Simulation summary

## trigonal ordered Hf<sub>0.2</sub>Ti<sub>0.8</sub>Te<sub>2</sub> in P-3m1
r2SCAN+rVV10 results
crystal density: 6.52 g cm⁻³
formation energy ΔE<sub>cp</sub> relative to the most competing phases: 6 meV/atom
cohesive energy (E<sub>coh</sub>): 4.28 eV atom⁻¹
DOS at E<sub>F</sub>: 0.38 per eV per atom